Task: estimate the HSE06 result for a nearest-neighbor F_O–Si_Hf pair in ordered Hf0.5Zr0.5O2 (#7) (polar orthorhombic phase, Hf and Zr in alternate (001) planes, charge 0, spin 1/2, on the O site with 2 Hf and 1 Zr at a mean 2.11 Å, about C1 symmetry, nucleus: O with 1 Si at 1.68 Å, 1 Hf at 2.17 Å and 1 Zr at 2.37 Å, 1.68 Å from the atom with the most spin) (remark: this charge is never the stable one).
Answer: ¹⁷O A-tensor eigenvalue of smallest magnitude -66.8 MHz, principal component of A(¹⁷O) with the second-largest magnitude -67.7 MHz, largest-magnitude principal value of the ¹⁷O hyperfine tensor -100 MHz and core contribution to the ¹⁷O Fermi contact term 7.44 MHz

Task: estimate the RPBE on r2SCAN+rVV10 geometries result for a Pca2_1 Hf0.5Zr0.5O2(001) ferroelectric capacitor with Si-terminated CoSi2(001) electrodes under short-circuit boundary conditions (8 cation planes thick, ordered alloy, fluorite-type CoSi2 strained to fit the film, abrupt single-domain model, polarization counted from cubic fluorite, with 1/2 O removed for each outermost cation at its top interface, polarized toward the top interface) (remark: not checked against measurements; the electrode is strained by up to 5.1%).
Answer: n-type Schottky barrier shift at the top interface with respect to the stoichiometric case -0.19 eV

Q: What does TASK on r2SCAN geometries give for chlorine-doped α-Ga2O3, R-3c, with Cl substituting for 1.04% of the O atoms (6.5×10²⁰ /cm³) (periodic array of neutral dopants, at the undoped r2SCAN lattice, no spin-orbit coupling) (remark: not checked against measurements)?
A: The n/N_D is 1.

Task: estimate the r2SCAN result for P on Si's site with added H near the interface of nitrided SiO2 on the polar faces of 4H-SiC (5.8 Å into the 4H-SiC from interface 1, the Si face, (0001), of 4H-SiC against nitrided SiO2) (remark: one site in one model; not checked against measurements).
Answer: energy to release H into an interstitial site 4.9 Å into 4H-SiC, Fermi level mid-gap in 4H-SiC 0.29 eV and E_b (positive = bound) vs. H_i at 4.9 Å depth in 4H-SiC, E_F = E_CBM of 4H-SiC 0.46 eV

Task: estimate the ωB97M-V/SMD//B3LYP-D4 result for the aqueous-phase attack of the OH⁻ ion that cleaves the Si–N bond of SiF3-NHSiH3 (a cluster representing silicon nitride) (1 further explicit water, etchant at 1 mol/L, associative path) (remark: this method missed its lab check; with so few waters the barrier may be far off; ωB97M-V's Si-N barriers are far below those from measured etch rates).
Answer: maximum Gibbs energy rise from the reactants or any minimum to a later transition state at 25 °C 74.9 kJ/mol and common logarithm of the transition-state theory (TST) rate per bond per second in 1 molar etchant at 25 °C -0.3

Q: What does rev-vdW-DF2//r2SCAN+rVV10 give for the ligand transfer F* + Al(C2H5)3 → C2H5* + AlF(C2H5)2, which hands C2H5 to a top Al atom (originally bonded to 2 O and 2 F) on F-covered amorphous Al2O3 (7.2 F atoms/nm²) (1.11 nm² cell) (remark: not checked against measurements; one patch of a glass that a learned potential made; the surface is metastable, as it has a lower form)?
A: The energy of adsorption before the reaction step (negative if bound) is -1.63 eV, the net reaction energy including product desorption, relative to the separated reactants is -0.34 eV, the reaction energy with products still adsorbed, relative to the separated reactants is -1.16 eV and the desorption energy (E_des) of the gas-phase product is 0.83 eV.

Q: What does LAK on r2SCAN geometries give for a Ga atom (bonded to 4 O; 3.44 Å from the defect) at an O vacancy (charge +2; the missing O was bonded to 2 Ga and 1 Zn; nearest metals Ga at 2.0 Å, Zn at 2.2 Å, Ga at 2.2 Å, Ga at 2.9 Å and Ga at 2.9 Å) in a-InGaZnO (In:Ga:Zn = 1:3:2) (remark: such values missed their lab check; a learned potential made the glass)?
A: The ⁷¹Ga quadrupolar coupling constant C_Q is 13.9 MHz.

Task: estimate the rev-vdW-DF2 result for outward hopping of N at the Al termination of Al3Ta(110) (1.4 N atoms/nm², from its most stable site 2.15 to 5 Å deep to that up to 2.15 Å deep) (remark: not checked against measurements).
Answer: overall activation barrier E_a (not ZPE-corrected) 1.06 eV, ZPE correction to E_a -0.01 eV and rate prefactor ν at 300 °C 7.2e+12 s⁻¹

Task: estimate the r2SCAN result for a Zn atom (neighbours O at 1.95, 2.02 and 2.05 Å; H at 1.62 Å; nearest metal Zn at 3.09 Å; 1.62 Å from the defect) at two interstitial H from a split H2 (charge 0; as one H on metal and a hydroxyl; the metals nearest to either H are Zn at 1.6 Å, Zn at 2.4 Å, Zn at 2.5 Å, In at 2.6 Å and In at 2.7 Å) in amorphous In-Zn oxide (In:Zn = 1:5) (remark: not checked against measurements; a learned potential made the glass; includes a lasting rearrangement of the glass; with the core hole its sign may differ).
Answer: Zn 1s binding energy shift in the initial-state approximation, relative to the Zn mean in the pristine film 0.40 eV and initial-state Zn 1s core-level shift (CLS) from the same atom's binding energy in the pristine structure 0.15 eV

Q: What does PBE0-D3(BJ)/SMD//B3LYP-D4 give for the aqueous cleavage of the In-As bond of InCl2(H2O)-AsH2 (a cluster model of InAs) by H3PO4 (3 further explicit waters, etchant at 1 mol/L, a path on which the metal first binds the new group) (remark: this method missed its lab check; the metal has fewer neighbors than in many solids, so may react far more easily than its film; the metal may hold too few waters; ωB97M-V's barriers on metals are below measured ones)?
A: The maximum Gibbs energy rise from the reactants or any minimum to a later transition state at 25 °C is 77.5 kJ/mol and the common logarithm of the transition-state theory (TST) rate per bond per second in 1 molar etchant at 25 °C is -0.8.

Q: What does r2SCAN+rVV10 give for a shorted capacitor of polar (Pca21) Hf0.5Zr0.5O2 (001) on Ti-ended TiN(111) and under Ta(110) (8 cation planes thick, ordered alloy, rock-salt TiN and bcc Ta strained to fit the film, abrupt single-domain model, polarization counted from cubic fluorite, polarized toward the top interface, planes counted from the interface that the polarization points away from) (remark: not checked against measurements)?
A: The cation–anion polar displacement along the film normal in cation plane 2 is 0.30 Å, the cation–anion polar displacement along the film normal in cation plane 3 is 0.31 Å, the cation–anion polar displacement along the film normal in cation plane 4 is 0.32 Å, the cation–anion polar displacement along the film normal in cation plane 5 is 0.32 Å, the cation–anion polar displacement along the film normal in cation plane 6 is 0.33 Å and the cation–anion polar displacement along the film normal in cation plane 7 is 0.33 Å.

Task: estimate the r2SCAN result for Ni impurity at the bcc-Mo Σ13(510)[001] STGB (substituting on the most open Mo site, one solute atom per 0.76 nm²) (remark: this method missed its lab check).
Answer: dopant or impurity segregation energy, bulk Mo substitutional site as zero (negative if trapped) -0.04 eV

Task: estimate the rev-vdW-DF2 result for SiH3CH3 on Si-terminated NbSi2(10-12) with 3.9 preadsorbed N(CH3)2 per nm² (1.53 nm² cell) (remark: this method missed its lab check on clean surfaces; an adsorbed state may be short-lived).
Answer: chemisorption or physisorption energy (negative if bound) -0.30 eV

Task: estimate the LDA result for Mg-doped wurtzite ZnS with Mg on 41.7% of cation sites (stress-free, one quasi-random Zn28Mg20S48 cell, single domain) (remark: not checked against measurements).
Answer: piezoelectric strain constant d33 5.9 pm/V, piezoelectric strain constant d31 -3.0 pm/V, piezoelectric strain constant d15 -7.6 pm/V and d33,f piezo coefficient of a clamped thin film (c-axis direction) 3.38 pm/V

Task: estimate the DD-PBE0 on HSE06 geometries result for vanadium (V, which isn't a vacancy) on Hf's site in HfSiO4 (I41/amd) (charge -2, spin 3/2, about C2v symmetry, nucleus: Si with 4 O at 1.60 to 1.64 Å, 3.49 Å from the atom with the most spin, mean of 2 alike) (remark: the isotropic part lacks core polarization).
Answer: isotropic ²⁹Si hyperfine parameter A_iso -1.50 MHz and b(²⁹Si) (A∥ = a + 2b) -0.37 MHz

Q: What does r2SCAN+rVV10 give for a gain peak (mostly the bend of NH bonded to two Hf and Si) in the infrared difference spectrum (after less before, reacting groups only, field normal to the surface, 20 cm-1 line width) of the step N-H* + SiMe3(NMe2) → N-SiMe3* + HNMe2 on aminated monoclinic HfO2(001), with 3.8 bridging NH2 and 3.8 bridging OH per nm² (1.1 nm² cell) (remark: such values missed their lab check in r2SCAN+rVV10; the product may have lower forms)?
A: The harmonic frequency ω is 1133 cm⁻¹.

Task: estimate the r2SCAN on HSE06 geometries result for a nearest-neighbor Li_Mg–Na_Mg pair in magnesium oxide (charge 0, spin 1, about C2v symmetry, nucleus: Mg with 6 O at 2.07 to 2.15 Å, 2.15 Å from the atom with the most spin, mean of 4 alike) (remark: HSE06, which gave the structure, may spread the hole too far; the isotropic part lacks core polarization).
Answer: isotropic part of the ²⁵Mg hyperfine tensor 1.14 MHz and b(²⁵Mg) = (A∥ − a)/2 -0.06 MHz

Task: estimate the ωB97M-V/SMD//B3LYP-D4 result for the first transition state in the aqueous cleavage of the Sn-O bond of Sn(OH)3-OSn(OH)3 (a cluster model of SnO2) by HO2⁻ (keeping its O-O bond) (3 further explicit waters, etchant at 1 mol/L, a path on which the metal first binds the new group; at this point: Sn-O forms).
Answer: WBI(Sn–O, forming) 0.07

Q: What does HSE06 on r2SCAN geometries give for an O atom (bonded to 2 In and 2 Zn; 3.13 Å from the defect) at an O vacancy (charge +2; the missing O was bonded to 2 In and 2 Zn; nearest metals Zn at 2.3 Å, Zn at 2.4 Å, In at 2.5 Å, In at 2.6 Å and Zn at 2.9 Å) in amorphous In-Zn-O with In:Zn = 1:3 (remark: such values missed their lab check; a learned potential made the glass)?
A: The ¹⁷O C_Q is 1.97 MHz.

Task: estimate the PBEsol result for antipolar orthorhombic (Pbca) ZrO2 with N on 3.12% of the anion sites and compensating vacancies on 1.56% of the O sites (clamped to the polar phase's (001) plane at +2% biaxial strain, in its own lowest orientation, Zr32O61N2 cell) (remark: not checked against measurements).
Answer: pseudocubic short-axis length 4.954 Å, length of the middle pseudocubic axis 5.155 Å and longest pseudocubic lattice constant 5.357 Å

Task: estimate the DD-RSH-CAM result for Y_Cd in cadmium telluride (remark: this method missed its lab check).
Answer: most positive stable charge state 1 e and lowest thermodynamically stable charge state 0.00 e

Q: What does r2SCAN ΔSCF on r2SCAN+rVV10 geometries give for a C atom (in C16H41HfN4; bonded to 3 H and C; one of 8 alike) of reacted Hf(NEt2)4 (turned into C16H41HfN4 (with H from the slab, on O)) on hydroxylated monoclinic ZrO2(-111), with 4.5 bridging OH per nm² (coverage 0.56 per nm²) (remark: its lab check passed, but had no case like this; other products may be lower)?
A: The C 1s binding energy (referenced to the vacuum level of the adsorbate-free surface, calibrated to one measured line) is 289.66 eV.

Q: What does r2SCAN+rVV10 give for La-substituted polar orthorhombic HfO2 with La on 12.5% of cation sites and 3.12% of the O sites vacant to compensate it (clamped to the polar phase's (111) plane at 0% biaxial strain, in its own lowest orientation, one quasi-random Hf28La4O62 cell) (remark: not checked against measurements)?
A: The pseudocubic short-axis length is 5.105 Å, the length of the middle pseudocubic axis is 5.145 Å and the longest pseudocubic lattice constant is 5.258 Å.

Q: What does r2SCAN+rVV10 give for 2D SnGeSe2 (SnS prototype), top Ge+Se, bottom Sn+Se (uniform polarization reversal at fixed lattice, s is the path length over all atoms) (remark: not checked against measurements)?
A: The polar displacement of the metal atoms along the armchair direction at s = 1.5 Å is -0.26 Å, the polar displacement of the metal atoms along the armchair direction at s = 1.68 Å is -0.39 Å and the polar displacement of the metal atoms along the armchair direction at s = 1.87 Å is -0.50 Å.

Task: estimate the r2SCAN+rVV10 result for O-deficient, Tm-doped monoclinic ZrO2 (P21/c), 6.25% of cation sites holding Tm and 1.56% of O sites empty for charge neutrality (stress-free, one quasi-random Zr30Tm2O63 cell).
Answer: angle between the a and c axes of the monoclinic cell (β) 99.1 degrees and volume/cation 35.31 Å³

Task: estimate the HSE06-D3(BJ)//r2SCAN+rVV10 result for the reaction Se (adatom) + Si (top layer) → Se (top layer) + Si (adatom) (an adatom's exchange into the top layer) on clean Si0.75Ge0.25(001)-(2×1) surface of a layer commensurate with the silicon lattice (−1.0% in-plane strain) (2.36 nm² cell) (remark: not checked against measurements; a bare dimer is flat rather than buckled in some state; one random arrangement of the alloy).
Answer: energy of reaction 0.42 eV

Q: What does HSE06 give for Hf on Ga's site with added H near the interface of amorphous Al2O3 on β-Ga2O3(-201) (2.3 Å into the β-Ga2O3 from interface 1) (remark: one site in one model; its depth differs with its charge)?
A: The net spin polarization N↑ − N↓ in charge state +2 is 0.00 Bohr magnetons.

Task: estimate the HSE06 on r2SCAN+rVV10 geometries result for zb-GaN with 2.08% As on the anion sublattice (stress-free, Ga48N47As cell) (remark: not checked against measurements).
Answer: VBM position with the wurtzite VBM as zero, anion-aligned -0.17 eV and conduction band edge position relative to the wurtzite conduction band edge, aligned at the anions -0.20 eV

Task: estimate the r2SCAN with HSE06 band edges result for Pb on Ga's site in Ga7AlAs8 (F-43m) (an ordered alloy, on the 4a site with 4 As neighbours at a mean 2.46 Å) (remark: this method missed its lab check).
Answer: most positive stable charge state 1 e and lowest thermodynamically stable charge state 0.00 e

Task: estimate the ωB97M-V//ωB97X-D3(BJ) result for the gas-phase protolysis Nb((CH3)3CN)(N(CH3)2)3 + N2H4 → Nb((CH3)3CN)(N(CH3)2)2(NH2NH) + HN(CH3)2 (remark: this method missed its lab check on transition metals' reaction enthalpies).
Answer: 298 K reaction enthalpy -24.2 kJ/mol, reaction free energy ΔG at 100 °C and 1 bar -28.2 kJ/mol, reaction free energy ΔG at 200 °C and 1 bar -29.5 kJ/mol, reaction free energy ΔG at 300 °C and 1 bar -30.9 kJ/mol and reaction free energy ΔG at 400 °C and 1 bar -32.4 kJ/mol

Task: estimate the PBEsol on r2SCAN geometries result for Os_Ti in titanium trialuminide (#139) (rich limits set by the pure elements or spontaneous vacancies, ignoring other compounds) (remark: not checked against measurements).
Answer: defect formation energy of dissolved Os, Ti-rich chemical potentials, bulk Os reference 0.67 eV and defect formation energy of dissolved Os, Al-rich chemical potentials, bulk Os reference -0.95 eV

Task: estimate the G0W0@ωB97X-D3(BJ)//ωB97X-D3(BJ) result for gaseous Se(OH)(OtBu) (name: (tert-butoxo)(hydroxo)selenium).
Answer: binding energy of occupied level 1, counted from the highest, with levels of like energy grouped 8.6 eV, binding energy of occupied level 2, counted from the highest, with levels of like energy grouped 10.6 eV, binding energy of occupied level 3, counted from the highest, with levels of like energy grouped 11.1 eV, binding energy of occupied level 4, counted from the highest, with levels of like energy grouped 12.4 eV, binding energy of occupied level 5, counted from the highest, with levels of like energy grouped 12.6 eV and binding energy of occupied level 6, counted from the highest, with levels of like energy grouped 12.9 eV